{"formula": "Hf(OiPr)4 adsorbed on amorphous SiO2 with 4.1 Si-CH3 per nm²", "case": "coverage 0.34 per nm², reacted: split into HfC9H21O3 (on O) and C3H7O (on Si), 1 Hf-O bond opened", "xc": "RPBE-D3//r²SCAN+rVV10", "remark": "not checked against measurements; one small patch, and a learned potential made the glass; counts from the monomer, though the vapour can be largely dimers; other products may be lower", "reactive chemisorption energy, gas-phase reference (negative = exothermic) [eV]": -1.57}
{"formula": "InGaZnO4", "sg": "P2/m", "case": "complex formed by an O monovacancy and a Ga monovacancy, Ga and Zn ordered in rows, charge 0, spin 1/2, on the O site with 2 Ga and 2 Zn at a mean 1.99 Å, about C1 symmetry, nucleus: Ga with 5 O at 1.88 to 2.12 Å, 3.86 Å from the atom with the most spin", "xc": "PBEsol on HSE06 geometries", "remark": "the isotropic part lacks core polarization", "⁶⁹Ga isotropic hyperfine coupling [MHz]": -10.2, "axial hyperfine coupling constant b of ⁶⁹Ga (with A∥ = a + 2b) [MHz]": 1.42}
{"formula": "amorphous HfO2 with 6.7 OH/nm²", "case": "reaction O-H* + MoO2Cl2 → O-MoO2Cl* + HCl, surface cell area 1.19 nm²", "xc": "optB88-vdW//r²SCAN+rVV10", "remark": "r2SCAN+rVV10 missed its lab check on barriers; a lower path may exist; one patch of a glass that a learned potential made", "surface reaction barrier starting from the adsorbed state [eV]": 0.73, "apparent activation energy relative to the separated reactants [eV]": -0.97}
{"formula": "In-Ga-Zn oxide (amorphous, 1:4:1 metal atomic ratio)", "case": "O atom (bonded to 3 Ga at 1.88 to 2.02 Å), pristine structure from quench run 1", "xc": "DFT (r2SCAN)", "remark": "such values missed their lab check; a learned potential made the glass", "¹⁷O quadrupole coupling constant (C_Q) [MHz]": 4.50, "ηQ": 0.46}
{"formula": "non-crystalline SiC hydrogenated to 42 at.% H (cell formula Si40C44H60)", "case": "one Xe atom", "xc": "r²SCAN+rVV10", "remark": "not checked against measurements; the glass is a bond-switching model; in some cells the top is approximate, as no saddle converged", "overall permeation barrier along the optimal minimum-energy path (MEP) through the glass, referenced to the isolated gas species (5-cell median) [eV]": 3.67, "permeation barrier height ΔE‡ + ΔZPE (highest point of the easiest path through the glass minus the free gas, median of 5 cells) [eV]": 3.69, "median percolation barrier for diffusion through 5 glass cells, each measured from its deepest site [eV]": 3.28, "diffusion barrier height ΔE‡ + ΔZPE (highest point of the easiest path through the glass minus the lowest site, median of 5 cells) [eV]": 3.28}
{"formula": "monoclinic (P21/c) ZrO2 with Gd on 6.25% of the cation sites and compensating vacancies on 1.56% of the O sites", "case": "clamped to the polar phase's (111) plane at +3% biaxial strain, in its own lowest orientation, one quasi-random Zr30Gd2O63 cell", "xc": "r²SCAN+rVV10", "effective coordination number of gadolinium": 6.8, "mean bond length at Gd sites [Å]": 2.302, "effective coordination number of zirconium": 6.6, "mean bond length at Zr sites [Å]": 2.141, "effective coordination number of oxygen": 3.3, "mean bond length at O sites [Å]": 2.145}
{"formula": "cubic AlP", "case": "interstitial Ti atom", "xc": "DFT (r2SCAN)", "remark": "the spin is unsure; a lower state may be missing", "number of unpaired electrons in the +4 charge state": 0.0, "number of unpaired electrons in the +3 charge state": 1, "number of unpaired electrons in the +2 charge state": 2, "number of unpaired electrons in the +1 charge state": 3, "μ_Ti in the PAW sphere at defect charge state q = +3 [μ_B]": 0.65, "μ_Ti in the PAW sphere at defect charge state q = +2 [μ_B]": 1.39}
{"formula": "dissociation of SnBr2I⁻ into SnBr2⁻ and I in the gas phase", "xc": "ωB97M-V//ωB97X-D3(BJ)", "remark": "not checked against measurements", "fragmentation energy at 0 K [eV]": 3.03}
{"formula": "H-terminated Si(111) (one H per surface Si atom)", "case": "etch step (*Si)3SiBr + HBr(g) → (*Si)2SiBr2 + *SiH (HBr breaking the Si-Si back bond), cell area 1.15 nm²", "xc": "r²SCAN+rVV10", "remark": "other bonds change too", "ΔE_ZPE, adsorbed reactant to TS [eV]": -0.01, "ZPE correction to ETS (referenced to the separated reactants) [eV]": 0.01, "change in zero-point energy from the separated reactants to the product [eV]": 0.07}
{"formula": "fluorinated (0001)-oriented alpha-phase Al2O3, fluorine areal density 15.3×10¹⁴ cm⁻²", "case": "reaction Al* + F* + CF3COOH(g) → Al(CF3COO)* + HF(g) at a top Al atom (originally bonded to 3 O and 3 F), 1.37 nm² supercell", "xc": "rev-vdW-DF2//r²SCAN+rVV10", "remark": "not checked against measurements", "energy change on ligand uptake [eV]": 0.87}
{"formula": "CsCl-type OsSi", "xc": "RPBE", "remark": "not checked against measurements", "total Fermi surface area, summed over both spins [Å⁻²]": 20.0, "average Fermi velocity [×10⁵ m/s]": 11.9, "N(EF) [states/(eV atom)]": 0.148}
{"formula": "reaction RuCp2(g) + 6 O3(g) → Ru(s) + 8 CO2(g) + 2 CO(g) + 5 H2(g)", "xc": "r²SCAN+rVV10//rev-vdW-DF2", "remark": "this method missed its lab check, putting depositions too far uphill", "E_elec(products) − E_elec(reactants) [eV]": -44.17, "Gibbs free energy of reaction at 200 °C and 1 bar partial pressure of each gas [eV]": -49.94, "Gibbs free energy of reaction at 300 °C and 1 bar partial pressure of each gas [eV]": -51.00, "Gibbs free energy of reaction at 400 °C and 1 bar partial pressure of each gas [eV]": -52.07}
{"formula": "amorphous In-Ga-Zn oxide (In:Ga:Zn = 1:1:4)", "case": "Zn atom (bonded to 4 O; 2.79 Å from the defect) at interstitial H (charge -1; as H on metal; nearest metals Zn at 1.6 Å, Zn at 1.9 Å, Zn at 2.6 Å, Zn at 2.8 Å and Zn at 2.9 Å)", "xc": "DFT (r2SCAN)", "remark": "such values missed their lab check; a learned potential made the glass; usually not the lowest form at this charge; includes a lasting rearrangement of the glass; the sign means little, as η is near 1", "C_Q(⁶⁷Zn) [MHz]": -13.7, "ηQ": 0.93}
{"formula": "gaseous Zr(NEtMe)2", "case": "name: bis(ethylmethylamido)zirconium", "xc": "ωB97X-D3(BJ)", "remark": "a ground state's spin is unsure", "Hirshfeld charge of the zirconium atom [e]": 0.26, "Hirshfeld charge on each ethylmethylamido ligand [e]": -0.12}
{"formula": "Σ7 (321)[-111] symmetric tilt grain boundary in fcc Al", "xc": "LAK + Landauer transport", "remark": "the same calculation in r2SCAN missed its lab check", "RA product [fΩ m²]": 0.390, "mean probability of electron backscattering at the interface [%]": 34.9, "specific Landauer conductance (per unit area) [×10¹⁵ S/m²]": 0.8932}
{"formula": "OH adsorbed on fluorinated monoclinic ZrO2(-111), with 18.0 F per nm²", "case": "coverage 0.75 per nm², intact", "xc": "r²SCAN+rVV10", "remark": "the surface is metastable, as it has a lower form", "deformation energy of the surface [eV]": 0.35, "adsorbate distortion energy [eV]": 0.01, "adsorbate-surface interaction energy relative to the deformed fragments [eV]": -1.19, "nonlocal correlation contribution to the adsorption energy (dispersion) [eV]": -0.15, "ΔE_ZPE on adsorption [eV]": 0.10, "highest harmonic wavenumber of the adsorbate [cm-1]": 3380}
{"formula": "clean RuAl(110)", "case": "C atom (in C4H10AlO; bonded to H, O and 2 C) of reacted AlMe2(OiPr) (split into C4H10AlO (on Al and Ru) and CH3 (on Ru)), 1.00 nm⁻² coverage", "xc": "PBEsol ΔSCF on r²SCAN+rVV10 geometries", "remark": "not checked against measurements; other products may be lower", "core-level C 1s binding-energy shift (relative to C bonded to H, O and 2 C in gaseous AlMe2(OiPr), after adding the adsorbate-free surface's work function) [eV]": -0.52}
{"formula": "Ni at the fcc Ag Σ5 (310)[001] symmetric tilt GB", "case": "one solute per 1.07 nm² of boundary area", "xc": "RPBE", "remark": "only its sign in r2SCAN was checked against measurements", "Rice-Wang embrittlement energy per solute atom, signed negative for embrittlers and positive for cohesion enhancers, solute not redistributed after cleavage [eV]": 0.68}
{"formula": "the gas-phase dissociative electron attachment e⁻ + HfHF3 → HfHF2⁻ + F", "xc": "B2GP-PLYP-D3(BJ)//ωB97X-D3(BJ)", "remark": "not checked against measurements", "0 K thermochemical threshold energy [eV]": 6.25}
{"formula": "gaseous BCl3", "case": "at 10 Pa with 100 Pa N2 as the bath gas", "xc": "unimolecular rate theory on PBE0-D3(BJ)", "remark": "the same calculation in ωB97M-V missed its lab check on main-group rates", "upper bound on the total one-step unimolecular decomposition rate constant, as log10(k/s⁻¹), at 100 °C": -54.2, "upper bound on the total one-step unimolecular decomposition rate constant, as log10(k/s⁻¹), at 200 °C": -40.0, "upper bound on the total one-step unimolecular decomposition rate constant, as log10(k/s⁻¹), at 300 °C": -30.8, "upper bound on the total one-step unimolecular decomposition rate constant, as log10(k/s⁻¹), at 400 °C": -24.5}
{"formula": "the gas-phase reaction GaH2Br → GaH + HBr", "xc": "transition-state theory on ωB97M(2)//PBE0-D3(BJ)", "remark": "not checked against measurements", "log10 of the HPL rate constant k∞ in s⁻¹ at 200 °C": -11.0, "log10 of the HPL rate constant k∞ in s⁻¹ at 300 °C": -6.7, "log10 of the HPL rate constant k∞ in s⁻¹ at 400 °C": -3.6}
{"formula": "clean Ir(111)", "case": "C atom (bonded to 3 H and N; one of 8 alike) of intact adsorbed Hf(NMe2)4, 0.98 nm⁻² coverage", "xc": "RPBE ΔSCF on r²SCAN+rVV10 geometries", "remark": "not checked against measurements", "C 1s core-level shift relative to C bonded to 3 H and N in gas-phase Hf(NMe2)4 (adsorbate-free surface's work function added) [eV]": -0.79}
{"formula": "amorphous Ta2O5 with 4.7 OH/nm²", "case": "reaction C4H12NOSi* + H2 → C4H13NOSi + H* at a full inhibitor layer of bis(dimethylamino)dimethylsilane (bound by SiMe2(NMe2)2 + H* → SiC4H12N* + C2H7N; 3.1 per nm²), at a gas pressure of 10 Pa, in a 1.27 nm² simulation cell", "xc": "transition-state theory on ωB97M-V//r²SCAN+rVV10", "remark": "r2SCAN+rVV10 missed its lab check on layers' densities and losses; an unconfirmed saddle; one patch of a glass that a learned potential made; the slab has a lower form; with estimated vibrations", "activation energy of the reaction from the adsorbed state, from the local Arrhenius slope at 250 °C [eV]": 1.75, "decadic logarithm of the rate coefficient in s⁻¹ for reaction out of the adsorbed state at 250 °C": -6.6, "log10 kr (reverse reaction, kr in s⁻¹) at 250 °C": 11.6, "decadic logarithm of the reaction probability per incident molecule at 250 °C": -19.7}
{"formula": "CaZrO3 crystallized in a perovskite lattice", "case": "epitaxial (111) film, 0% in-plane biaxial strain, P21/c symmetry, axes apc ≤ bpc ≤ cpc", "xc": "DFT (PBEsol)", "remark": "the same calculation in r2SCAN+rVV10 missed its lab check; r2SCAN+rVV10 missed a lab check of how strain shifts anatase's soft mode", "polar soft-mode frequency ωSM along a [cm-1]": 77, "soft-mode wavenumber along b [cm-1]": 168, "soft-mode wavenumber along c [cm-1]": 168, "relative weight of the soft mode in the phonon part of the permittivity (E ∥ a)": 0.68, "ratio of the soft-mode dielectric strength to the ionic permittivity along b": 0.16, "soft-mode share of the c-axis lattice permittivity": 0.16}